{"formula": "hexagonal Sc₃Ir₂In₃", "sg": "P-62m", "xc": "PET-OMAD-S (machine-learned potential)", "shear modulus (Hill average) [GPa]": 52.92, "Young's modulus (Hill average) [GPa]": 136.4, "elastic constant C11 [GPa]": 183.8, "elastic constant C12 [GPa]": 83.30, "elastic constant C13 [GPa]": 74.94, "elastic constant C33 [GPa]": 143.8}
{"formula": "rhombohedral LiLuC₂O₆", "sg": "R-3", "case": "substitutional Ba impurity at the Lu site (Ba_Lu), 1 out of 4", "xc": "r2SCAN+rVV10", "net spin moment of the cell [μB]": 1, "largest spin moment on one atom [μB]": 0.043}
{"formula": "rhombohedral Ta₃V₃Nb", "sg": "R-3", "xc": "PBEsol", "calculated band gap [eV]": 0.00}
{"formula": "AgCu3Ni2Sn2", "sg": "R-3m", "xc": "MACE-MPA-0 (machine-learned potential)", "elastic constant C11 [GPa]": 188.6, "elastic constant C12 [GPa]": 91.07, "elastic constant C13 [GPa]": 71.00, "elastic constant C33 [GPa]": 197.9, "elastic constant C44 [GPa]": 16.42}
{"formula": "trigonal Hf₃Ta₂NbN₆", "sg": "P3m1", "case": "neutral Nb monovacancy (V_Nb), 48 atoms per supercell, pure elements as reference", "xc": "PBEsol", "formation energy [eV]": 3.24}
{"formula": "tetragonal Pt₂Pd₃Cu", "sg": "P4/mmm", "case": "(110) slab, film thickness 5.8 Å", "xc": "vdW-DF3-opt2", "calculated band gap [eV]": 0.00}
{"formula": "orthorhombic Sr₃Pd₄Sb₄", "sg": "Immm", "case": "neutral Sr monovacancy (V_Sr) (12-fold site), 33 atoms per supercell, pure elements as reference", "xc": "PBEsol", "formation energy [eV]": 3.71}
{"formula": "triclinic Al₄GaN₃As₂", "sg": "P1", "xc": "SCAN", "remark": "doubtful: it includes the strain energy of another functional's geometry", "formation energy [eV/atom]": -0.79}
{"formula": "rhombohedral Hf₂TaSe₆", "sg": "R-3", "case": "isolated sheet, 2 layers thick", "xc": "rVV10", "cleavage energy [J/m2]": 0.45}
{"formula": "orthorhombic Zr₂TiSnO₈", "sg": "Pmma", "xc": "HSE06", "mean distance from Sn to its 6 nearest neighbours [Å]": 2.081}
{"formula": "monoclinic ordered Sn₀.₇₅Ge₀.₂₅S₀.₂₅Se₁.₇₅", "sg": "Cm", "case": "isolated sheet, 2 layers thick", "xc": "r2SCAN", "remark": "doubtful", "ionization potential [eV]": 6.16}
{"formula": "K2CdSiTe4", "sg": "I-42m", "case": "(100) surface, 8.5 Å film", "xc": "PET-OMAD-S (machine-learned potential)", "surface energy [J/m2]": 0.17}
{"formula": "trigonal Zn₆TeS₅", "sg": "P31m", "xc": "Stillinger-Weber (force field)", "bulk modulus [GPa]": 76}
{"formula": "cubic PdAl", "sg": "P2₁3", "case": "substitutional Sn impurity at the Al site (Sn_Al), 1 out of 16", "xc": "OFR2", "remark": "doubtful: it includes the strain energy of another functional's geometry", "substitution energy [eV]": 1.01}
{"formula": "monoclinic Sr₂InNbO₆", "sg": "P2₁/c", "case": "(010) slab, film thickness 8.6 Å", "xc": "r2SCAN+D3(BJ)-ATM", "ionization potential [eV]": 5.91}
{"formula": "CsCaBr3", "sg": "Cmcm", "case": "(100) surface, 4.3 Å film", "xc": "HSE06", "calculated smallest direct gap [eV]": 5.397}